First-principles data

1. tetragonal Au1 Fe1 Pd2 (P4/mmm, #123): r2SCAN meta-GGA occupied Au d-band center -4.79 eV